Computed values

ordered CuGa0.5Al0.5Se2 in Aem2, no. 39 by PET-OMat-S (machine-learned potential) → volume 22.5 Å³/atom
FeCo4Cu3 in Pmmm, no. 47, +3% biaxial strain in the (100) plane by DFT-PBEsol → volume 11.0 Å³/atom